Simulation summary

With r2SCAN, we obtain for neutral V(Co) (next to 6 Co) in monoclinic TiNb3Co7Cu (Cm) (simulation box of 36 atoms) (remark: doubtful: the cells may be in different spin or electronic states, so their differences needn't come from the stated change) a DOS near EF (about ±0.4 eV) of 1.095 states/eV per atom, a spin polarization near the Fermi level of -9.04 %, a cell spin magnetic moment of 29.29 μB and a highest spin magnetic moment among all atomic sites of 1.661 μB.
Calculations on monoclinic LaNb2O6(110) surface (C2/m) (14.7 Å thick) with HSE06 yield an ionization energy of 4.04 eV.
Calculations on trigonal PdNiAuIn2(11-20) surface (P3m1) (8.7 Å thick) with r2SCAN+rVV10 (remark: doubtful) yield a DOS near EF (about ±0.2 eV) of 0.502 states/eV per atom.
With PBEsol, we obtain for rhombohedral Hf2GaN (R-3m) (remark: without LO-TO splitting) a highest phonon wavenumber at q = 0 (without LO–TO splitting) of 545 cm⁻¹.